Computed values

- WTe2 in Pnma: DFT (LDA) (remark: doubtful: it includes the strain energy of another functional's geometry) formation energy per atom -0.10 eV/atom; vs measured: WTe2 (Pmn21): formation enthalpy -38 kJ/mol (single crystal, 298.15 K, fluorine combustion calorimetry)
- TiSi3C4 in Cm: OFR2 (remark: doubtful: it includes the strain energy of another functional's geometry) formation energy per atom -0.20 eV/atom
- LaYO3 in R-3: MACE-MPA-0 (machine-learned potential) formation energy per atom -3.60 eV/atom
- Bi3SbAs4Se4 in Cm: r2SCAN+D3(BJ) formation energy per atom -0.14 eV/atom
- ZrSe2 in R-3m: DFT (LDA) (remark: doubtful: it includes the strain energy of another functional's geometry) formation energy per atom -1.33 eV/atom
- BaSr3SeTe3 in Amm2: hybrid DFT (HSE06) formation energy per atom -2.03 eV/atom
- Hf2Zr3S7Se3 in Cm: rVV10 formation energy per atom -1.58 eV/atom
- Ag5Au3 in Pmm2: DFT (r2SCAN) formation energy per atom -0.04 eV/atom
- Nb2FeNiSn2 in I-42d: hybrid DFT (HSE06) formation energy per atom -0.11 eV/atom
- RbAgHgTe2 in C2/m: hybrid DFT (HSE06) (remark: doubtful: it includes the strain energy of another functional's geometry) formation energy per atom -0.56 eV/atom
- K2BC3N3 in Fdd2: r2SCAN+rVV10 formation energy per atom -0.33 eV/atom
- Y5ZrN6 in C2/m: DFT-PBEsol formation energy per atom -1.89 eV/atom
- CoCr2Te4 in C2/m: DFT (r2SCAN) formation energy per atom -0.34 eV/atom
- La2S3 in Fddd: PET-OMat-S+D3(BJ) (machine-learned potential) formation energy per atom -2.20 eV/atom; vs measured: La2S3 (phase not stated): formation enthalpy -1222.3 kJ/mol (298 K)
- Cs2TlCl5 in I4mm: DFT-PBEsol formation energy per atom -1.45 eV/atom
- Ti2RuAl3 in P63/mmc: vdW-DF3-opt2 (remark: doubtful: it includes the strain energy of another functional's geometry) formation energy per atom -0.45 eV/atom